DFT results

Compound & Space group & System & Functional & Remark & Surface formation energy [J/m^2] \\
\hline
orthorhombic CaNiIr & Imma, #74 & (011) surface, spin-paired calculation & GGA-PBEsol & - & 1.79 \\
Hf3Al & Pm-3m & (221) surface & r²SCAN & - & 2.07 \\
trigonal H$_2$Si$_2$C$_2$O & P$\bar{3}$m1, #164 & (0001) surface & r2SCAN+rVV10 & - & 0.15 \\
InGa3O6 & P-1 & (010) surface & r²SCAN & - & 0.59 \\
orthorhombic GaSi$_3$C$_3$N & Amm2, #38 & (010) surface & r²SCAN & - & 3.20 \\
orthorhombic CsRbF$_2$ & Pnma, #62 & (100) surface & r²SCAN & - & 0.26 \\
trigonal Li$_2$HoYTe$_4$ & P3m1, #156 & (11$\bar{2}$0) surface & r2SCAN+rVV10 & - & 0.65 \\
monoclinic ErScNi & Pm, #6 & (210) surface, spin-paired calculation & r²SCAN & - & 1.35 \\
orthorhombic Ni$_4$GeSi & Pmn2$_1$, #31 & (103) surface, spin-paired calculation & r²SCAN & - & 1.69 \\
monoclinic La$_2$MgHfO$_6$ & P2$_1$/c, #14 & (111) surface & r²SCAN & - & 1.29 \\
eta-MgZn2 & P63/mmc & (10-12) surface & r²SCAN & - & 1.01 \\
trigonal KAuIn$_2$SeS$_3$ & P3m1, #156 & (01$\bar{1}$1) surface & r2SCAN+rVV10 & - & 0.44 \\
orthorhombic NiIn$_8$Se$_6$ & Pnnm, #58 & (110) surface, spin-paired calculation & r2SCAN+rVV10 & - & 0.53 \\
CsIn2GaTh3Te3 & Cm & (001) surface & r2SCAN+rVV10 & - & 0.28 \\
LiGdHg7Zn7Se8S8 & Cm & (11-3) surface & r2SCAN+rVV10 & - & 0.48 \\
tetragonal Sr$_{29}$La$_2$O$_{32}$ & I4/mmm, #139 & (101) surface & r²SCAN & - & 0.96 \\
tetragonal AcRu$_2$Ge$_2$ & I4/mmm, #139 & (001) surface, alternate slab termination & r²SCAN & - & 1.28 \\
trigonal NbWC & P3m1, #156 & (01$\bar{1}$2) surface & r²SCAN & - & 2.80 \\
Al3RuO6 & R3 & (0001) surface & r²SCAN & may be polar & 1.73 \\
monoclinic GdCu$_2$O$_4$ & C2/c, #15 & (011) surface & r²SCAN & may be polar & 1.52 \\
rhombohedral AcWN$_3$ & R3m, #160 & (11$\bar{2}$3) surface & r²SCAN & may be polar & 1.67 \\
tetragonal MgPdTeO$_6$ & P4$_2$nm, #102 & (100) surface & r²SCAN & - & 1.48 \\
tetragonal Pd$_3$PbSn$_5$ & P4/nmm, #129 & (001) surface & r²SCAN & - & 0.60 \\
orthorhombic BeNiAl$_4$O$_8$ & Cmc2$_1$, #36 & (100) surface & r2SCAN+U & - & 1.84 \\